Calculated properties

A (110)-oriented surface of InCl3 (space group Cmcm, No. 63) was studied in r²SCAN, where its γ_surf equals 0.07 J/m2.
MnAlSiO5 (space group Pnma) was studied in r2SCAN+U, where its mean atomic volume equals 11.4 A^3/atom.